| formula | symmetry | method | energy of mixing from CdTe and ZnTe in the F-43m structure [meV/atom] |
|---|---|---|---|
| CdTe<sub>2</sub>Zn | No. 115 | bond-order (force field) | 5.563 |